Computed values

PBEsol+DMFT run on RhTa (space group Pmma) finished: calculated bandgap energy = 0.00 eV [experiment: RhTa (phase not stated): band gap = 0 eV (a metal, no gap)]